First-principles data

[PBEsol+DMFT] Ti2MoCo (P4/mmm), Ni substituting for Co, 1 in 8: largest lasting moment of a d shell in the paramagnet = 0.228 μB, largest instantaneous moment of a d shell = 1.733 μB
[PBEsol] monoclinic AgCu3Sb4S8 (Pm): hole mass (harmonic mean over directions) = 1.328 m_e, energy of mixing from CuSbS2 and AgSbS2 in the Pnma structure = 3.258 meV/atom